Compound  Symmetry  Theory  Formation enthalpy [eV per atom]
ordered In0.25Al0.75Se  P6_3mc, no. 186  r2SCAN+D3(BJ)  -0.8
BeCu2SiS4  I-42m, no. 121  r2SCAN  -0.7
Rb3GaP2O8  C2/m, no. 12  PBEsol  -2.2
KCuTe  Cmcm  r2SCAN+D3(BJ)-ATM  -0.5
Ti2AlCu  P4/mmm, no. 123  RPA@r2SCAN  -0.2
CdZn2S2Se  Imm2, no. 44  r2SCAN  -0.9
ScBi2SbS6  P1, no. 1  PBEsol  -0.7
Ti2Pt2GeSi  R3m  r2SCAN  -1.0